monoclinic HfO2 in P21/c, Mg on Hf's site next to Ta on Hf's site, in its lowest form at each charge by r2SCAN (remark: not checked against measurements) => charge-state transition level (-1/-2) referenced to the VBM 4.32 eV, pressure dependence of the (-1/-2) level above E<sub>V</sub>, d(E<sub>T</sub> − E<sub>V</sub>)/dP 25 meV/GPa, pressure coefficient of E<sub>C</sub> − ε(-1/-2) -19 meV/GPa
4H-silicon carbide, P<sub>Si</sub>–N<sub>i</sub> center, ground-state configuration in each charge state by r2SCAN (remark: its two charges lie on unlike sites or axes; not checked against measurements) => charge-state transition level (+1/0) referenced to the VBM 1.18 eV, pressure dependence of the (+1/0) level above E<sub>V</sub>, d(E<sub>T</sub> − E<sub>V</sub>)/dP -4 meV/GPa, pressure coefficient of E<sub>C</sub> − ε(+1/0) 6 meV/GPa
HZO (HfZrO<sub>4</sub>) in Cmmm, Li<sub>Hf</sub> defect by HSE06 (remark: the host's gap may be too narrow) => charge-state transition level (+1/0) referenced to the VBM 0.64 eV, charge-state transition level (+1/0) under the CBM 4.71 eV
zinc-blende ZnS in F-43m, P on S's site, net spin 0 μB at charge +1 and 1 μB at charge 0 by DD-r²SCAN => charge-state transition level (+1/0) referenced to the VBM 0.61 eV, charge-state transition level (+1/0) under the CBM 3.33 eV
CdI2-type hafnium disulphide, Pb<sub>Hf</sub> defect by DD-RSH-CAM (remark: spin-orbit coupling matters here, and is left out; a charge may not be stable) => charge-state transition level (-1/-2) referenced to the VBM 1.14 eV, charge-state transition level (-1/-2) under the CBM 0.93 eV
rhombohedral LAO in R-3c, Mo<sub>i</sub> defect by r²SCAN with HSE06 band edges (remark: a lower state may be missing; less sure for a partly filled d or f shell; r2SCAN misplaces the host's 4f levels; the host's gap may be too narrow) => charge-state transition level (+2/+1) referenced to the VBM 3.04 eV, charge-state transition level (+2/+1) under the CBM 2.28 eV, charge-state transition level (+1/0) referenced to the VBM 3.66 eV, charge-state transition level (+1/0) under the CBM 1.66 eV, charge-state transition level (0/-1) referenced to the VBM 4.58 eV, charge-state transition level (0/-1) under the CBM 0.74 eV
freestanding monolayer 2H-WSe<sub>2</sub> with NH<sub>3</sub> at the Se site by r²SCAN+rVV10 (remark: the same atoms are lower as another defect; such values missed their lab check) => charge-state transition level (+1/0) referenced to the VBM 0.37 eV, charge-state transition level (+1/0) under the CBM 1.33 eV, charge-state transition energy E(+1/0) on the absolute vacuum scale -4.97 eV, charge-state transition level (0/-1) referenced to the VBM 1.70 eV, charge-state transition level (0/-1) under the CBM 0.00 eV, charge-state transition energy E(0/-1) on the absolute vacuum scale -3.65 eV
Sc on S's site in free-standing monolayer 2H-WS2 by HSE06 (remark: such values missed their lab check) => charge-state transition level (+1/0) referenced to the VBM 0.53 eV, charge-state transition level (+1/0) under the CBM 1.83 eV, charge-state transition energy E(+1/0) on the absolute vacuum scale -5.58 eV, charge-state transition level (0/-1) referenced to the VBM 1.75 eV, charge-state transition level (0/-1) under the CBM 0.61 eV, charge-state transition energy E(0/-1) on the absolute vacuum scale -4.36 eV
C in Fd-3m, Au on C's site, net spin 2 μB at charge +1 and 3 μB at charge 0 by DD-r²SCAN (remark: the spin is unsure) => charge-state transition level (+1/0) referenced to the VBM 1.78 eV, charge-state transition level (+1/0) under the CBM 3.80 eV
ZB gallium(III) arsenide, B<sub>Ga</sub>–V<sub>As</sub> center, spin state with total moment 1 μB for defect charge 0 and 0 μB for defect charge -1, metastable form of the defect at charge 0 by DD-r²SCAN (remark: the same atoms are lower as another defect; the pair isn't bound at some charges) => charge-state transition level (0/-1) referenced to the VBM 0.93 eV, charge-state transition level (0/-1) under the CBM 0.42 eV
magnesium aluminum oxide spinel, Pt<sub>i</sub> defect by G0W0@r²SCAN + r²SCAN relaxation energies (remark: a lower state may be missing; spin-orbit coupling matters here, and is left out; less sure for a partly filled d or f shell; the host's gap may be too narrow; the guest may have taken a host atom's site; not converged with the cell's size; not checked against measurements) => charge-state transition level (0/-2) referenced to the VBM 6.59 eV
P_Cl in free-standing monolayer β-ZrNCl by HSE06 (remark: such values missed their lab check) => charge-state transition level (0/-1) referenced to the VBM 2.49 eV, charge-state transition level (0/-1) under the CBM 0.41 eV, charge-state transition energy E(0/-1) on the absolute vacuum scale -4.94 eV, charge-state transition level (-1/-2) referenced to the VBM 2.91 eV, charge-state transition level (-1/-2) under the CBM -0.02 eV, charge-state transition energy E(-1/-2) on the absolute vacuum scale -4.51 eV
an extra Rh atom in amorphous SrTiO3, mean over cells' lowest sites by r²SCAN+rVV10 on r²SCAN geometries (remark: not checked against measurements; a learned potential made the glass) => charge-state transition level (+3/+2) referenced to the VBM 1.25 eV, charge-state transition level (+2/+1) referenced to the VBM 1.51 eV, charge-state transition level (+1/-1) referenced to the VBM 2.72 eV
In<sub>3</sub>AlAs<sub>4</sub> in P-43m, Sr<sub>Al</sub> defect, alloy with ordered site occupancies by DD-RSH-CAM (remark: spin-orbit coupling matters here, and is left out; this method missed its lab check) => charge-state transition level (0/-1) referenced to the VBM 0.37 eV, charge-state transition level (0/-1) under the CBM 0.79 eV
Mg<sub>3</sub>CdTe<sub>4</sub> in P-43m, Na<sub>Cd</sub> defect, alloy with ordered site occupancies by DD-RSH-CAM (remark: spin-orbit coupling matters here, and is left out; not converged with the cell's size; a lower state may be missing; a charge may not be stable; this method missed its lab check) => charge-state transition level (+1/0) referenced to the VBM 0.42 eV, charge-state transition level (+1/0) under the CBM 2.94 eV, charge-state transition level (0/-1) referenced to the VBM 0.58 eV, charge-state transition level (0/-1) under the CBM 2.77 eV
cubic yttria, Cu<sub>Y</sub> defect, 6-coordinate Y site, mean Y–O bond length 2.28 Å, spin-only moments 2 μB (charge 0) and 1 μB (charge -1), charge -1 in a higher-lying local minimum by HISS (remark: this method missed its lab check) => charge-state transition level (0/-1) referenced to the VBM 1.76 eV, charge-state transition level (0/-1) under the CBM 4.66 eV